Calculated properties

[PBEsol ΔSCF on HSE06 geometries] Si3N4 on the polar planes of GaN, N atom (bonded to 1 N at 1.61 Å and 3 Si at 1.74 to 1.99 Å; 1.6 Å from the defect's centre; 4.7 Å into the amorphous Si3N4 from the interface at the Ga face (0001) of GaN) at an N dangling bond (backed by two Si) (charge +1; 3.6 Å into the amorphous Si3N4 from the interface at the Ga face (0001) of GaN) in a stack (remark: atoms' shifts narrowly missed their lab check; one small model of the interface; includes this model's interface dipole): core-level N 1s binding-energy shift (relative to the mean line inside the GaN without the defect) = 2.64 eV, initial-state part of the N 1s shift (relative to the mean line inside the GaN without the defect) = 2.49 eV, final-state (screening) part of the N 1s shift (relative to the mean line inside the GaN without the defect) = 0.15 eV
[PBEsol ΔSCF on HSE06 geometries] Si3N4 on the polar planes of Al0.25Ga0.75N, N atom (bonded to 1 H at 1.01 Å, 1 Al at 1.90 Å and 2 Ga at 1.95 Å; bonded to the added H; 1.5 Å into the Al0.25Ga0.75N from the interface at the metal face (0001) of Al0.25Ga0.75N) at interstitial H (charge +1; 1.4 Å into the Al0.25Ga0.75N from the interface at the metal face (0001) of Al0.25Ga0.75N) in a stack (remark: atoms' shifts narrowly missed their lab check; one small model of the interface): core-level N 1s binding-energy shift (relative to the mean line inside the Al0.25Ga0.75N without the defect) = 1.06 eV, initial-state part of the N 1s shift (relative to the mean line inside the Al0.25Ga0.75N without the defect) = 0.61 eV, final-state (screening) part of the N 1s shift (relative to the mean line inside the Al0.25Ga0.75N without the defect) = 0.45 eV
[PBEsol ΔSCF on r2SCAN+rVV10 geometries] pristine Si0.5Ge0.5(100) with buckled dimers in a p(2×2) arrangement, N atom (bonded to H and 2 Si, and to Si of the surface) of intact adsorbed SiMe3(NHSiMe3), adsorbed at a surface density of 0.82 × 10¹⁴ per cm² (remark: not checked against measurements; one random arrangement of the alloy): core-level N 1s binding-energy shift (relative to N bonded to H and 2 Si in gaseous SiMe3(NHSiMe3)) = 1.21 eV
[PBEsol ΔSCF on r2SCAN+rVV10 geometries] dehydrated amorphous SiO2 surface exposing strained silicon atoms and bearing 1.4 free OH groups per square nanometer, N atom (bonded to 2 C and Sn; one of 2 alike) of intact adsorbed Sn(NMe2)4, adsorbed at a surface density of 0.69 × 10¹⁴ per cm² (remark: not checked against measurements; one small patch, and a learned potential made the glass; the surface is metastable, as it has a lower form): core-level N 1s binding-energy shift (relative to N bonded to 2 C and Sn in gaseous Sn(NMe2)4) = 0.91 eV
[RPBE ΔSCF on r2SCAN+rVV10 geometries] clean Pd(111) surface, N atom (in NH2; bonded to 2 H, and to 2 Pd of the surface) of the adsorbed product of the step NH3 → NH2* + H* (NH3 dissociates at a bond to H), adsorbed at a surface density of 0.95 × 10¹⁴ per cm² (remark: not checked against measurements; the product may have lower forms): core-level N 1s binding-energy shift (relative to N bonded to 3 H in gaseous NH3, after adding the adsorbate-free surface's work function) = -2.65 eV
[PBEsol ΔSCF on HSE06 geometries] pseudomorphic Al0.25Ga0.75N on GaN(0001), N atom (bonded to 1 Al at 1.90 Å and 3 Ga at 1.94 to 1.98 Å; 3.2 Å from the defect's centre; 1.0 Å into the Al0.25Ga0.75N from the interface at the Ga face (0001) of GaN) at an N vacancy (charge +1; 1.0 Å into the Al0.25Ga0.75N from the interface at the Ga face (0001) of GaN) in a stack (remark: atoms' shifts narrowly missed their lab check; one small model of the interface; the alloy is an ordered stand-in): core-level N 1s binding-energy shift (relative to the same atom without the defect) = 0.36 eV, initial-state part of the N 1s shift (relative to the same atom without the defect) = 0.45 eV, final-state (screening) part of the N 1s shift (relative to the same atom without the defect) = -0.09 eV
[r2SCAN ΔSCF on r2SCAN+rVV10 geometries] hydroxylated (0001) slab of wurtzite ZnO (bridging OH: 5.6 nm⁻²), N atom (in C4H13N2OSn; bonded to 2 C and Sn) of the adsorbed product of the step O-Sn(NMe2)3* + H2O → O-Sn(NMe2)2(OH)* + HNMe2 (earlier: Sn(NMe2)4 binds at O-H and loses NMe2 as HNMe2), adsorbed at a surface density of 0.92 × 10¹⁴ per cm² (remark: not checked against measurements; the slab has an unscreened polarization field; the product may have lower forms): core-level N 1s binding-energy shift (relative to N bonded to 2 C and Sn in gaseous Sn(NMe2)4) = -2.30 eV, initial-state part of the N 1s shift (relative to N bonded to 2 C and Sn in gaseous Sn(NMe2)4) = -1.42 eV, final-state (screening) part of the N 1s shift (relative to N bonded to 2 C and Sn in gaseous Sn(NMe2)4) = -0.88 eV
[HSE06 ΔSCF] Si4O5N2 on Si(001), N atom (bonded to 3 Si at 1.75 to 1.88 Å; 2.9 Å from the defect's centre; 2.0 Å into the amorphous Si4O5N2 from the interface) at an N vacancy (charge 0; spin moment 1 μB; 1.6 Å into the amorphous Si4O5N2 from the interface) in a stack (remark: atoms' shifts narrowly missed their lab check; one small model of the interface; the mean of any spin-split line; the carrier is trapped on other atoms nearby): core-level N 1s binding-energy shift (relative to the same atom without the defect) = 0.10 eV